Crystal  Space group  Case  Theory  Work function [eV]
monoclinic AlAg₃ (100) surface  C2/m, #12  d_slab = 10.0 Å  DFT (LDA)  4.61
Cu7Al3  C2/m  (100) surface, 19.2 Å film  HISS  4.27
Zr4NiGa  I422  (100) surface, 6.7 Å film  OFR2  3.17
NbPt3Al2  P4/mmm  (101) surface, 10.9 Å film  DFT (LDA)  4.76